CaFe2O4 [Fd-3m, cubic] | r2SCAN+U+rVV10 | E_form -2.11 eV per atom; vs observed: CaFe2O4 (Pnma): formation enthalpy = -363.37 kcal/mol, or -2.251 eV/atom (298 K)
Be4C3Ta [P3m1, trigonal] | r2SCAN meta-GGA | E_form -0.33 eV per atom
Fe3NaO5 [C2/m, monoclinic] | r2SCAN meta-GGA | E_form -1.69 eV per atom
IrPtSi2Y [P4/nmm, tetragonal] | DFT (PBE) | E_form -1.11 eV per atom